{"compound": "Rb2VF4", "space_group": "I4/mmm", "method": "DFT (PBEsol)", "enthalpy of formation [eV/atom]": -2.6}
{"compound": "AuLi4NI2", "space_group": "Immm", "method": "MS0", "enthalpy of formation [eV/atom]": -0.8}
{"compound": "ordered CsBaAs0.5Sb0.5", "space_group": "P4mm", "method": "TM", "enthalpy of formation [eV/atom]": -0.8}
{"compound": "VNIF3", "space_group": "P-1", "method": "r2SCAN+D3(BJ)", "enthalpy of formation [eV/atom]": -1.9}